According to SCAN, Ag substituting for Ta in TaSi2 [P3212] (1 in 9) (remark: doubtful: it includes the strain energy of another functional's geometry) has a substitution energy of 3.8 eV.
According to HSE06, Hf substituting for Nb (next to 4 Mo and 4 Rh) in Nb4Mo3Rh [Pmmm] (1 in 16) has a substitution energy of -0.4 eV.
At the HSE06 level, In substituting for Au in BaAuGe [P213] (1 in 8) shows a substitution energy of 0.7 eV.
At the r2SCAN level, a substitutional Si impurity at the In site in HfFeRhIn [#216] (on 1 of 8 sublattice sites) shows a substitution energy of -0.5 eV.
At the r²SCAN+SOC level, a substitutional Ge impurity at the Sb site in Y₃Cu₃Sb₄ [#220] (on 1 of 16 sublattice sites) (remark: doubtful: it includes the strain energy of another functional's geometry) shows a substitution energy of 0.9 eV.
At the PET-MAD-S 1.6 (machine-learned potential) level, a substitutional Ag impurity at the Cd site in MgCdHg₂Se₄ [#121] (on 1 of 4 sublattice sites) shows a substitution energy of 1.7 eV.
At the PET-MAD-S 1.6 (machine-learned potential) level, Ga substituting for Cu (site 2 of 2) in Cu3SbS4 [Pmn21] (1 in 12) shows a substitution energy of -0.5 eV.
At the HSE06 level, a substitutional W impurity at the Ti site in TiCuSn₄ [#124] (on 1 of 4 sublattice sites) (remark: doubtful: it includes the strain energy of another functional's geometry) shows a substitution energy of 0.8 eV.
According to PET-OMat-S (machine-learned potential), a substitutional Bi impurity at the Te site in CuGa₂Te₄ [#111] (on 1 of 16 sublattice sites) has a substitution energy of 0.8 eV.
At the r2SCAN level, Zr substituting for Ti (next to 12 Co and 4 Ti) in Ti3NbCo8 [Cm] (1 in 9) shows a substitution energy of 0.0 eV.
According to PET-MAD-S 1.6 (machine-learned potential), a substitutional Y impurity at the Sr site in Sr₂Ca₂Au [#12] (on 1 of 12 sublattice sites) (remark: doubtful: the cells may differ in a second way, such as a distortion that only some of them made, so their differences needn't come from the stated change) has a substitution energy of 0.4 eV.
At the r2SCAN level, a substitutional Ti impurity at the Hf site (6-fold site) in Hf₂Rh [#227] (on 1 of 16 sublattice sites) shows a substitution energy of 0.1 eV.
According to PBEsol, a substitutional Ir impurity at the Mg site in LiNbO3-type MgTiO₃ [#161] (on 1 of 8 sublattice sites) has a substitution energy of 6.7 eV.
At the HSE06 level, a substitutional Nb impurity at the Ta site in Zr₂TaMoC₄ [#1] (on 1 of 4 sublattice sites) (remark: doubtful: the cells may differ in a second way, such as a distortion that only some of them made, so their differences needn't come from the stated change) shows a substitution energy of 0.0 eV.
At the PBEsol+D3(BJ) level, a substitutional Sn impurity at the In site (site 3 of 3) in ordered In₀.₅Al₀.₅Sb [#6] (on 1 of 12 sublattice sites) (remark: doubtful: it includes the strain energy of another functional's geometry) shows a substitution energy of 0.6 eV.
According to PBEsol, C substituting for P in Hg2GeSiP4 [I-4] (1 in 20) has a substitution energy of 2.5 eV.
At the r²SCAN+D3(BJ) level, a substitutional Ti impurity at the Pt site in 1T-PtSe₂ (on 1 of 9 sublattice sites) shows a substitution energy of -1.9 eV.
At the MACE-MPA-0 (machine-learned potential) level, Mo substituting for Ti in TiS [P-6m2] (1 in 18) shows a substitution energy of 2.1 eV.
At the r2SCAN level, Si substituting for Sb in Hf4C2SbTe [P-6m2] (1 in 4) shows a substitution energy of 0.4 eV.
According to LDA, Zn substituting for In (next to 1 In and 3 S) in In2Ga2SSe3 [P3m1] (1 in 8) (remark: doubtful: it includes the strain energy of another functional's geometry) has a substitution energy of 0.4 eV.
At the HSE06 level, Sb substituting for Cd in Ag2CdSiS4 [Pmn21] (1 in 4) shows a substitution energy of 2.5 eV.
According to LDA, a substitutional P impurity at the S site in InGaSSe [#12] (on 1 of 6 sublattice sites) (remark: doubtful: it includes the strain energy of another functional's geometry) has a substitution energy of 2.0 eV.
At the PBEsol+D3 level, S substituting for N (next to 1 Al and 3 Ga) in GaAlN2 [R3m] (1 in 16) (remark: doubtful: it includes the strain energy of another functional's geometry) shows a substitution energy of 2.5 eV.
According to PBEsol, a substitutional In impurity at the Sr site in SrZrO₃ [#62] (on 1 of 8 sublattice sites) has a substitution energy of 5.2 eV.